Calculated properties

bcc Mo asymmetric Σ27 35.4° (1 -4 1)/(-11 -4 5) grain boundary with interstitial C, position 2 in the MLIP stability order of 67 sites (most stable = 1), coverage of 0.79 solute atoms per nm² by RPBE (remark: not checked against measurements; the solute changed the boundary's structure) → solute energy relative to that at its most favourable site in bulk Mo (negative values indicate a segregation tendency) -2.37 eV